compound; symmetry; case; functional; remark; result
HfPdAgAl; F-43m; (110) surface, 6.8 Å film; rev-vdW-DF2; doubtful; density of states within about 0.2 eV of the Fermi level 0.772 states/eV per atom
intermetallic SrIn8; I4/mmm, no. 139; (100) surface plane, 4.9 Å thin film; DFT (r2SCAN); -; "mean distance to the nearest neighbour 3.005 Å; distance between the film's outermost nuclei 3.370 Å; shortest distance between two atoms 2.913 Å"
intermetallic Hf5In; P4/mmm, no. 123; substitutional Zr impurity at the Hf site (site 3 of 3), 1 out of 20; AM05; -; density of states within about 0.4 eV of the Fermi level 1.104 states/eV per atom
ClCoHO; P63mc, no. 186; (11-20) surface plane, 8.2 Å thin film; r²SCAN+rVV10; doubtful: it includes the strain energy of another functional's geometry; surface energy 0.51 J/m²
WTiO4 (tungsten titanium oxide); -; (110) film, film thickness ca. 7 Å, Miller indices {100} in the underlying tetragonal lattice, Se substitution at the outermost O positions; DFT (r2SCAN); -; ionization potential 5.41 eV
Na2PdS2 (sodium palladium sulfide); Cmc21, no. 36; -; DFT (r2SCAN); -; "lattice constant a 3.553 Å; lattice constant b 10.33 Å; lattice constant c 10.87 Å"
SrRuPF; P4/nmm; -; DFT (LDA); -; calculated band gap 0.00 eV
Ga2Al3N5; I4/mmm; Zn substituting for Al (site 1 of 2), 1 in 15; DFT (PBEsol); doubtful: the moment doesn't fit the electron count, so bands are partly filled on this k-mesh; "net spin moment of the cell 0.655 μB; largest spin moment on one atom 0.048 μB"
Zn3Al2Zr3N8 (zinc aluminum zirconium nitride); Cm, no. 8; neutral native Zn interstitial, simulation box of 32 atoms; HSE03; -; "calculated widest gap near the Fermi level 1.246 eV; calculated gap between filled and empty levels 0.951 eV"
InGaZnO4 (indium gallium zinc oxide); R3m, no. 160; substitutional Ir impurity at the Ga site, 1 out of 4; hybrid DFT (HSE06); -; "calculated gap between filled and empty levels 1.520 eV; net spin moment of the cell 2 μB"
MnFeSi (manganese iron silicide); P-62m, no. 189; (10-10) surface plane, 10.9 Å thin film; PBEsol+DMFT; -; calculated band gap 0.00 eV
intermetallic PtAu8Ag6; R-3, no. 148; (10-11) surface plane, 11.7 Å thin film; hybrid DFT (HSE06); -; calculated band gap 0.00 eV
MgSc2N (magnesium scandium nitride); P63/mmc, no. 194; (10-10) surface plane, 5.5 Å thin film; hybrid DFT (HSE06); -; work function 3.11 eV
RbYTl2I6 (rubidium yttrium thallium iodide); R3, no. 146; -; PET-MAD-S 1.6 (machine-learned potential); -; "elastic constant C44 4.19 GPa; highest zone-centre vibration of the computed cell 146.0 cm⁻¹; Poisson's ratio (Hill average) 0.406; longitudinal speed of sound in a polycrystal 1.714 km/s; transverse speed of sound in a polycrystal 0.682 km/s; elastic Debye temperature 62.88 K"
HfMoN2 (hafnium molybdenum nitride); P-6m2, no. 187; -; DFT (r2SCAN); -; density of states within about 0.4 eV of the Fermi level 0.407 states/eV per atom
intermetallic NbMoAg2Al4; Pmm2, no. 25; substitutional Pd impurity at the Ag site (next to 2 Ag, 6 Al, 2 Mo and 2 Nb), 1 out of 8; DFT (r2SCAN); -; "lattice constant a 3.869 Å; lattice constant b 3.939 Å; lattice constant c 8.409 Å; mean distance from the doped site to its 12 nearest neighbours 2.804 Å; change in volume per atom -0.717 %"
TlInF3 (thallium indium fluoride); I4/mmm, no. 139; (101) surface plane, 12.7 Å thin film; SevenNet-l3i5 (machine-learned potential); -; surface energy 0.25 J/m²
As2In8P5Sb; Amm2, no. 38; neutral In vacancy (site 2 of 4), 32-atom supercell, referenced to the pure elements; r²SCAN+rVV10; doubtful; defect formation energy 2.61 eV
Hf2ZrTiSe8 (hafnium zirconium titanium selenide); C2/m, no. 12; substitutional In impurity at the Hf site, 1 out of 8; MACE-MPA-0+D3(BJ) (machine-learned potential); -; substitution energy 3.55 eV
Pb2SnSeTe2; P3m1; -; PET-MAD-S 1.6 (machine-learned potential); -; lowest optical phonon at the zone centre (negative if imaginary) 23.40 cm⁻¹
V5Mn6Si (vanadium manganese silicide); Cmmm, no. 65; -; DFT (PBEsol); -; lowest optical phonon at the zone centre (negative if imaginary) 176.3 cm⁻¹
intermetallic ZrBi; P4/nmm, no. 129; -; DFT (r2SCAN); -; "lattice constant a 4.002 Å; lattice constant c 6.461 Å; density 9.636 g/cm³; mean distance to the nearest neighbour 3.018 Å; shortest distance between two atoms 3.018 Å"
intermetallic Ca4Pt3; R-3m, no. 166; neutral Ca vacancy (5-fold site), 28-atom simulation cell, Pt-rich chemical potentials; DFT (r2SCAN); -; defect formation energy 0.64 eV
As2Ga3N; C2221, no. 20; neutral N vacancy, 24-atom supercell, referenced to the pure elements; hybrid DFT (HSE06); doubtful: it includes the strain energy of another functional's geometry; defect formation energy 2.18 eV